## pristine (111) facet of Rh, ordered monolayer of the thiol C6H6S (R-SH → RS* + ½ H2, R = phenyl), 4.6 molecules per nm², 2 per cell
BEEF-vdW on rev-vdW-DF2 geometries results
remark: this kind of calculation missed its lab check; such changes were mostly too negative
work function shift relative to the uncoated surface: -2.05 eV

## wurtzite GaN in P63mc, Cd on Ga's site next to F on N's site, charge +1, atom: Cd with 3 N at 2.13 to 2.14 Å and 1 F at 2.39 Å, part of the defect
HSE06 ΔSCF on r2SCAN geometries results
remark: such values missed their lab check, which had only other elements
Cd 3d BE shift referenced to the cadmium-on-gallium defect with charge -1: 1.51 eV

## defect complex of N_O and H near the interface of amorphous HfO₂ on amorphous In₂O₃, 2.3 Å into the amorphous In2O3 from interface 1
TASK results
remark: one site in one model; shallow levels aren't counted; the passivant doesn't stay bonded at the defect; includes a wider rearrangement of the stack; a more oxidized form may be more stable; its depth differs with its charge
most stable defect charge state with the Fermi energy at the amorphous In₂O₃ valence-band edge: 6 e
equilibrium defect charge in the n-type limit, EF = EC of amorphous In₂O₃: 0.00 e

## added Au atom in a-La₂O₃, charge +3, Fermi level at mid-gap, mean over cells' lowest sites
PBEsol on r2SCAN geometries results
remark: not checked against measurements; a learned potential made the glass; the glass settled further in some cells
heat of solution relative to bulk Au: 3.28 eV
solution energy relative to a free Au atom: -0.45 eV

## solid Ta(iPr-guan)(C5Me5)(NtBu), molecular crystal, space group P21/c, 4 formula units per primitive cell
PBE0-D4//rev-vdW-DF2 results
remark: the same calculation in rev-vdW-DF2 missed its lab check on differences between like compounds
sublimation energy at 0 K without ZPE: 108.7 kJ/mol
ΔH_sub(298 K) estimated as ΔE_static − 2RT: 103.7 kJ/mol
D4 dispersion contribution to the static sublimation energy: 132.2 kJ/mol

## gaseous BF3(thf), name: trifluoro(tetrahydrofuran)boron
G0W0@ωB97X-D3(BJ)//ωB97X-D3(BJ) results
binding energy of the occupied level numbered 7 from the HOMO, degenerate sets counted once: 14.9 eV
binding energy of the occupied level numbered 8 from the HOMO, degenerate sets counted once: 15.4 eV
binding energy of the occupied level numbered 9 from the HOMO, degenerate sets counted once: 16.0 eV
binding energy of the occupied level numbered 10 from the HOMO, degenerate sets counted once: 16.3 eV
binding energy of the occupied level numbered 11 from the HOMO, degenerate sets counted once: 16.6 eV
binding energy of the occupied level numbered 12 from the HOMO, degenerate sets counted once: 17.6 eV

## Ru2Al3 in I4/mmm, Cr on Ru's site
r²SCAN results
Bader charge on Cr: -0.08 e
Cr site moment, m(Cr): 2.92 μ_B
relaxation volume: 2.0 Å^3
minimum Cr-Al distance: 2.60 angstrom
minimum Cr-Ru distance: 2.83 angstrom

## polar orthorhombic (space group No. 29) HfO₂ with Sr on 3.12% of cation sites, compensating V_O on 1.56% and uncompensated V_O on 1.56% of O sites, stress-free, one quasi-random Hf31SrO62 cell, uniform polarization reversal through the tetragonal structure
GGA-PBEsol results
remark: not checked against measurements; the tetragonal structure is distorted
activation barrier for ferroelectric switching: 68.8 meV per formula unit
energy of the switched state relative to the initial state, with the dopant sites unchanged: 34.3 meV per formula unit
Psp (half the switching charge along c): 49.7 μC cm⁻²

## zircon-type HfSiO₄, La_Hf-La_Hf pair, charge 0, spin 1, about C1 symmetry, nucleus: Si with 4 O at 1.59 to 1.65 Å, 1.65 Å from the atom with the most spin
PBEsol on HSE06 geometries results
remark: the defect's images may have set the spin's place
local spin population from Voronoi analysis: -0.006 electrons

## amorphous In-Zn oxide (In:Zn = 1:2), O atom (bonded to 2 In and 2 Zn at 1.99 to 2.14 Å), defect-free, quenched sample 6
LAK on r2SCAN geometries results
remark: such values missed their lab check; a learned potential made the glass
¹⁷O quadrupolar coupling constant C_Q: -2.37 MHz

## pristine Ir(111) slab, band of the bend of IrH bonded to 9 Ir and Si (the lower in wavenumber of 2 such; one mode per cell) at the reacting site after the step SiH3* → SiH2* + H* (earlier: SiH4 dissociates at its bond to H), 1.0 nm² cell
r2SCAN+rVV10 results
remark: not checked against measurements; one H had left the Si atom beforehand, which the equation doesn't show; the product may have lower forms
infrared band strength per cell for out-of-plane polarisation: 0.0 km/mol

## low-density amorphous InGaZnO₄ (4.75 g/cm³), In atom (neighbours O at 2.07, 2.12, 2.17, 2.20 and 2.22 Å; nearest metal Zn at 2.89 Å; 3.71 Å from the defect) at an O vacancy holding one H (charge 0; as H on metal; the missing O was bonded to 3 In; nearest metals In at 1.8 Å, In at 2.0 Å, In at 2.2 Å, Zn at 3.1 Å and Zn at 3.3 Å)
r²SCAN results
remark: not checked against measurements; a learned potential made the glass; it may ionize in a larger cell; this method's Ga and In couplings were 30 to 70% too small in two measured radicals; the isotropic part lacks core polarization; this form is never the stable one in HSE06
isotropic hyperfine constant A_iso of ¹¹⁵In: 46.4 MHz
principal value of A(¹¹⁵In) with the smallest magnitude: 45.7 MHz
principal hyperfine parameter Aii of ¹¹⁵In (second largest in magnitude): 45.9 MHz
A_max(¹¹⁵In) (hyperfine principal value of largest magnitude): 47.5 MHz

## interstitial hydrogen near the SiO₂-on-Si₀.₇₅Ge₀.₂₅(110) interface, Si₀.₇₅Ge₀.₂₅ strained to Si, 4.3 Å into the amorphous SiO2 from interface 1, bonded to 1 Si at charge +1, bonded to 1 Si at charge -1
HSE06 results
remark: one site in one model; its rebonding leaves an atom further out short of a bond; this method missed its lab check
+1/-1 CTL relative to the Si₀.₇₅Ge₀.₂₅ VBM: 0.42 eV
Ec − E(+1/-1), Si₀.₇₅Ge₀.₂₅: 0.47 eV
(+1/-1) charge transition level above the VBM of amorphous SiO₂: 4.24 eV
EC − Et (+1/-1, a-SiO₂): 3.23 eV

## MoN in Pnma, V_Mo–S complex, S next to 5 Mo and 4 N, host N displaced off the lattice sites, including the vacancy's formation, S taken from S2 gas, removed Mo referred to the pure element
PBEsol on rescaled r2SCAN geometries results
remark: not checked against measurements; the defect's cell may have distorted, which slightly raises its energy
E_sol (no ZPE): 3.38 eV
ΔE_sol (with r2SCAN ZPE correction): 3.44 eV

## the aqueous oxidation of the Si-Si bond of Si(OH)3-Si(GeH3)3 (a cluster model of SiGe) by H2O2, 3 further explicit waters, etchant at 1 mol/L, multistep oxidation
LC-ωPBE-D3(BJ)/SMD//B3LYP-D4 results
remark: this method missed its lab check; in ωB97M-V/SMD it lies below a neighboring minimum, so is no barrier from that side
relative Gibbs energy of TS1 (Si-O bond forming and H transfer, 25 °C, separated reactants taken as zero): 68.4 kJ/mol

## decomposition of SiH₃Cl* to SiH₂Cl* + H* over Ni/Si-terminated NiSi(111) in the presence of preadsorbed atomic chlorine (6.9 atoms/nm²), 1.16 nm² cell
optB88-vdW//rev-vdW-DF2 results
remark: the same calculation in rev-vdW-DF2 missed its lab check on clean surfaces' barriers; the clean surface's value is doubtful; it binds differently on the clean surface
TS energy shift, covered minus clean surface, gas-referenced: 0.50 eV